First-principles data

Calculations on a dilute Pd solute in HfZrC2 (space group P4/mmm) with r²SCAN yield a heat of solution of Pd on C's site of 2.47 eV, a heat of solution of Pd on C's site at saturation of 3.36 eV and a change of volume by one atom of Pd on C's site of 15.1 Å³.